Simulation summary

The reaction O-H* + MoO2Cl2 → O-MoO2Cl* + HCl at a full inhibitor layer of (3-aminopropyl)triethoxysilane (bound by APTES + H* → SiC7H18NO2* + C2H6O; 1.4 per nm²) on amorphous SiO2 with 4.1 OH/nm² (1.45 nm² supercell) was studied in r2SCAN+rVV10 (remark: not checked against measurements; an unconfirmed saddle; one patch of a glass that a learned potential made; the slab has a lower form), where its transition-state energy (relative to the separated reactants) equals 0.03 eV and its activation barrier (from the adsorbed state) equals 1.03 eV.
Within DD-r2SCAN, an O vacancy defect (v_O) in cubic Sc2O3 [Ia-3] (most stable geometry for each charge state) (remark: the supercell may bias an open shell's anisotropy; not checked against measurements) is found to have a lowest principal value of the elastic dipole (positive if it expands the crystal) (charge +1, Fermi level at the valence band top) of -0.8 eV, a middle principal value of the elastic dipole (positive if it expands the crystal) (charge +1, Fermi level at the valence band top) of 0.8 eV and a highest principal value of the elastic dipole (positive if it expands the crystal) (charge +1, Fermi level at the valence band top) of 2.2 eV.
A Ti substitutional on Si (Ti_Si) in zircon-type HfSiO4 was studied in DD-RSH-CAM (remark: less sure for a partly filled d or f shell; the carriers may be the host's own; a charge may not be stable; this method missed its lab check), where its transition level above valence band (+2/0) equals 1.09 eV, its transition level below conduction band (+2/0) equals 7.77 eV, its transition level above valence band (-1/-2) equals 8.10 eV and its transition level below conduction band (-1/-2) equals 0.76 eV.
one H substituting for O in amorphous In-Ga-Zn oxide (In:Ga:Zn = 1:1:2) (site-averaged value) was studied in HISS (remark: a learned potential made the glass; not checked against measurements; some of its traps are shallow in r2SCAN, and may ionise in a larger cell), where its transition level below conduction band (+1/-1) equals -0.29 eV and its transition level below conduction band (+1/-1, after any downhill hop at each charge) equals -0.40 eV.
Within RPBE on rescaled r2SCAN geometries, a free-standing 0.82 nm diameter [110] nanowire of MoSi2 [I4/mmm] (18 atoms per repeat, as Mo6Si12) (remark: functionals differ widely on its moments; its moments gain little, and may vanish with more k-points) is found to have a largest atomic magnetic moment of 0.00 μB.
Within RPBE, a coherent epitaxial Rh layer on the clean θ-TaN(0001) surface with Ta as the outermost substrate layer (remark: the same calculation in r2SCAN+rVV10 missed its lab check on wetting) is found to have an energy per atom to add monolayer 1 from the unstrained bulk metal (negative if it wets) of -1.23 eV, an energy per atom to add monolayer 2 from the unstrained bulk metal of 0.63 eV, an energy per atom to add monolayer 3 from the unstrained bulk metal of 0.19 eV, a change in surface energy from the first monolayer, against the bulk metal of -2.66 J/m² and a binding energy per atom of the first monolayer against free atoms (positive if bound) of 6.22 eV.
Within PBE0-D3(BJ)/SMD//B3LYP-D4, Ge–O bond scission by HCl in water for GeH(GeH3)2–OH (a cluster model of Ge) (microsolvated by 3 additional H2O, c(preassociated etchant) = 1 mol/L, associative path) (remark: this method missed its lab check; no saddle was found, so a constrained structure stands in for it) is found to have a Gibbs energy of the second transition state relative to the separated reactants (Ge-O breaks, 25 °C) of -3.6 kJ/mol.
Within ωB97X-D3(BJ), gaseous Ir(MeCp)(C2H4)⁺ (doublet, cation of: (ethylene)(methylcyclopentadienyl)iridium) is found to have a shortest Ir-C distance (center to ligand) of 2.094 Å, a longest Ir-C distance (center to ligand) of 2.262 Å and a C2H4-Ir-MeCp angle of 140 degrees.
The reaction O(surface) + 2 HBr(g) → 2 Br(surface) + H2O(g) on initially clean m-HfO2(-111) after O → 2 Br exchange at 1.5 O sites per nm² (1.31 nm² surface cell) was studied in HSE06//r2SCAN+rVV10 (remark: not checked against measurements), where its mean reaction energy (from zero up to this coverage) equals -1.95 eV and its mean reaction energy (from 0.8 per nm² up to this coverage) equals -1.84 eV.
Within r2SCAN+rVV10, a 3-atom Au cluster on bare θ-TaN(0001), ending in Ta (lowest form found, unreacted with the surface) (remark: this method missed its lab check; the program warned about an electronic state; the slab's magnetism may be an artefact) is found to have a binding energy per atom against isolated adatoms (positive if bound) of -0.04 eV, an energy to detach one atom as an isolated adatom of -0.02 eV, an energy per atom relative to the bulk metal of -0.87 eV and a binding energy per atom against free atoms (positive if bound) of 4.69 eV.
Within harmonic transition-state theory on optB88-vdW//rev-vdW-DF2, the elementary step WO2(CH3)Cl* + H* → WO2Cl* + CH4* on W(110) (remark: the same calculation in rev-vdW-DF2 missed its lab check on barriers; the saddle is only one stage's, and another may be higher; DFT didn't follow the whole path) is found to have a log10 of the forward rate constant in s⁻¹ (200 °C, per site at unit coverages) of -2.3, a log10 of the forward rate constant in s⁻¹ (300 °C, per site at unit coverages) of 0.3, a log10 of the forward rate constant in s⁻¹ (400 °C, per site at unit coverages) of 2.2 and a log10 of the backward rate constant in s⁻¹ (300 °C, per site at unit coverages) of 0.7.
Within PBE0-D3(BJ)//ωB97X-D3(BJ), the gas-phase dissociative ionization e⁻ + SiHMeCl2 → SiHMeCl⁺ + Cl + 2 e⁻ (remark: not checked against measurements) is found to have a thermochemical threshold energy at 0 K of 12.04 eV.
a 5-layer stack of WS2 in AbA CaC AbA BaB AcA stacking (stacking sequence read from the bottom up, capital letters denote anions) was studied in rev-vdW-DF2 (remark: not checked against measurements), where its valence band maximum relative to the vacuum above equals -5.432 eV and its conduction band minimum relative to the vacuum above equals -4.360 eV.
the gas-phase dissociative ionization e⁻ + SnCl4(py) → SnCl4⁺ + pyridine + 2 e⁻ (py: pyridine) was studied in ωB97M-V//ωB97X-D3(BJ) (remark: not checked against measurements), where its thermochemical threshold energy at 0 K equals 11.93 eV.
the gas-phase unimolecular decomposition of the ScH2 cation to ScH + H⁺ was studied in ωB97M-V//ωB97X-D3(BJ) (remark: not checked against measurements; a ground state's spin is unsure; spin-contaminated), where its dissociation energy at 0 K equals 9.50 eV.
Within rev-vdW-DF2//r2SCAN+rVV10, the reaction Hf(NMe2)4 → C8H23HfN4* + H* (by C-H scission, on the surface's metal atoms; Hf(NMe2)4 = tetrakis(dimethylamido)hafnium) at a full inhibitor layer of 3-hexyne (bound by hexyne → C6H9* + ½ H2; 2.8 per nm²) on TiN (100), bare (1.78 nm² supercell) (remark: not checked against measurements; from a constrained structure, not a true saddle) is found to have a transition-state energy (relative to the separated reactants) of 1.03 eV and a shift of the transition-state energy by the inhibitor (inhibited less uninhibited surface, each at its best site) of 2.53 eV.
Within rev-vdW-DF2//r2SCAN+rVV10, an inhibitor layer of (dimethylamino)trimethylsilane (bound by SiMe3(NMe2) → SiC3H9* + C2H6N*) on Ru(0001) surface covered by a quarter monolayer of oxygen on hcp sites in a (2×2) pattern (1.76 nm² supercell) (remark: r2SCAN+rVV10 missed its lab check on layers' densities and losses) is found to have a reaction energy per added molecule (from 0 to 0.6 per nm²) of -1.96 eV, a reaction energy per added molecule (from 0.6 to 1.1 per nm²) of -1.83 eV and a reaction energy per added molecule (from 1.1 to 1.7 per nm²) of -0.87 eV.
Within r²SCAN, a Zn atom (bonded to 4 O; to 5 O without the defect; 2.18 Å from the defect) at an O vacancy holding two H (charge +2; as one H on metal and a hydroxyl; the missing O was bonded to 1 In and 3 Zn; nearest metals Zn at 1.7 Å, Zn at 2.2 Å, Zn at 2.2 Å, In at 2.5 Å and Zn at 3.0 Å) in amorphous mixed oxide of indium, gallium and zinc in the atomic proportions 2:1:3 (remark: not checked against measurements; a learned potential made the glass; without the cell's charged background, about 0.2 eV higher per unit of positive charge; with the core hole its sign may differ) is found to have an initial-state Zn 1s binding-energy shift (relative to its element's mean in the defect-free film) of 0.63 eV and an initial-state Zn 1s binding-energy shift (relative to the same atom without the defect) of 0.55 eV.
Within harmonic transition-state theory on optB88-vdW//rev-vdW-DF2, TiCl4(ads) → TiCl3(ads) + Cl(ads) on Si-terminated C54-phase TiSi2(111) (remark: the same calculation in rev-vdW-DF2 missed its lab check on barriers) is found to have a log10 of the forward rate constant in s⁻¹ (200 °C) of 10.5, a log10 of the forward rate constant in s⁻¹ (300 °C) of 10.9, a log10 of the forward rate constant in s⁻¹ (400 °C) of 11.2, a log10 of the backward rate constant in s⁻¹ (300 °C, per site at unit coverages) of 9.4 and a log10 of the reaction probability per collision from the gas (300 °C) of 0.0.
HfO2:Te (Pca2₁, Te on 12.5% of cation sites) (zero pressure, one Hf28Te4O64 SQS) was studied in HSE06 (remark: not checked against measurements), where its computed band gap (counting any defect levels) equals 4.56 eV.
The reaction [C4H9S]* + HfCl4 → Cl* + [C4H9S]HfCl3 at a full inhibitor layer of butanethiol (bound by BuSH + OH* → C4H9S* + H2O; 3.0 per nm²), less one molecule per cell, on hydroxylated monoclinic ZrO2 (-111) surface with a bridging OH density of 4.5 nm⁻² (1.33 nm² slab cell, gas phase at 10 Pa) was studied in transition-state theory on ωB97M-V//r2SCAN+rVV10 (remark: not checked against measurements; from a constrained structure, not a true saddle; the products lie above the transition state; the top may be a constrained point on the way into the layer; with estimated vibrations), where its log10 of the rate constant of the reaction from the adsorbed state in s⁻¹ (250 °C) equals -3.3.
A Ga atom (neighbours O at 1.82, 1.84, 1.85 and 1.89 Å; nearest metal Zn at 2.85 Å; 2.38 Å from the defect) at interstitial H (charge +1; as a hydroxyl; nearest metals Ga at 2.4 Å, Zn at 2.4 Å, Ga at 2.6 Å, In at 2.9 Å and Ga at 3.1 Å) in amorphous In-Ga-Zn oxide (In:Ga:Zn = 1:3:6) was studied in r²SCAN (remark: such values missed their lab check; a learned potential made the glass), where its quadrupole coupling C_Q of ⁷¹Ga equals 16.1 MHz and its field-gradient asymmetry η equals 0.63.
gaseous PH2(vinyl) (name: vinylphosphine) was studied in binary-encounter-Bethe (BEB) theory on Hartree-Fock orbitals with an ωB97M-V threshold (remark: not checked against measurements), where its peak total electron-impact ionization cross section equals 9.15 Å² and its electron energy at the peak of the ionization cross section equals 66 eV.
a Si dangling bond (backed by three O) near the interface of nitrided SiO2 on Si0.75Ge0.25(110) strained to Si (6.1 Å into the amorphous SiO2 from interface 1, total charge 0, reaction: Si• + H2 → Si-H + H) was studied in LC-ωPBE (remark: one path at one site in one model; the same calculation in HSE06 missed its lab check), where its forward barrier equals 0.52 eV, its reverse barrier equals 0.24 eV and its reaction energy (final less initial state) equals 0.28 eV.
the gas-phase dissociative ionization e⁻ + n-C3F7 → C3F6⁺ + F + 2 e⁻ (parent molecule: heptafluoropropyl radical) was studied in r2SCAN-D4//ωB97X-D3(BJ) (remark: not checked against measurements), where its thermochemical threshold energy at 0 K equals 12.80 eV.
zinc-blende-type ZnO alloyed with Sr at a cation fraction of 8.33% (zero pressure, one Zn44Sr4O48 SQS) was studied in r2SCAN+rVV10, where its mean Bader charge of Zn equals 1.27 e, its mean Bader charge of Sr equals 1.54 e and its mean Bader charge of O equals -1.29 e.
gaseous FeBr2 (name: iron dibromide) was studied in ωB97X-D3(BJ), where its harmonic wavenumber (mode 1 of 4 in ascending order) equals 65 cm-1, its harmonic wavenumber (mode 2 of 4 in ascending order) equals 65 cm-1, its harmonic wavenumber (mode 3 of 4 in ascending order) equals 218 cm-1 and its harmonic wavenumber (mode 4 of 4 in ascending order) equals 409 cm-1.
Within transition-state theory on optB88-vdW//r2SCAN+rVV10, the reaction [C4H4N]* + MoO2Cl2 → Cl* + [C4H4N]MoO2Cl at a full inhibitor layer of pyrrole (bound by pyrrole + OH* → C4H4N* + H2O; 2.7 per nm²) on amorphous Al2O3 with 7.2 OH/nm² (1.11 nm² slab cell, gas phase at 10 Pa) (remark: not checked against measurements; one patch of a glass that a learned potential made; the slab has a lower form; with estimated vibrations) is found to have a log10 of the rate constant of the reaction from the adsorbed state in s⁻¹ (400 °C) of 1.9.
Within r2SCAN+rVV10//PBE0-D3(BJ), the gas-phase reaction Al(Me-amd)(CH3)2 → Al(CH3)2 + Me-amd (Me-amd: N,N'-dimethylacetamidinate) (remark: not checked against measurements) is found to have a reaction enthalpy at 298 K of 475.5 kJ/mol.
Within PBEsol on r2SCAN geometries, Mg on Ta's site in amorphous Ta50N32O18 (mean over sites) (remark: not checked against measurements; a learned potential made the glass; other atoms move most in some hops; sites were chosen for an easy hop of the host's atom) is found to have a barrier to hop into a neighbouring Ta vacancy of 0.41 eV and an activation energy of the vacancy hop relative to Ta's own (barrier difference less binding) of -1.30 eV.
gaseous S2 (name: disulfur) was studied in ωB97M-V//ωB97X-D3(BJ) (remark: the singlet is spin-contaminated, so the true gap is probably about twice this), where its electronic energy of the singlet relative to the triplet equals 0.27 eV.
Within r2SCAN+rVV10, orthorhombic Pca2_1 ZrO2:La (6.25% of cation sites) with compensating vacancies on 1.56% and additional uncompensated vacancies on 1.56% of the O sites (stress-free, one Zr30La2O62 SQS, homogeneous ferroelectric reversal, oxygen shifting across the cation planes via the Pbcm phase) (remark: not checked against measurements; an electronic state is unsure; a structure wasn't relaxed in its final electronic state; sensitive to the k-mesh or electronic state) is found to have a switching barrier of 104.8 meV per formula unit and an energy of the reversed state relative to the start, with the dopants left in place of -0.1 meV per formula unit.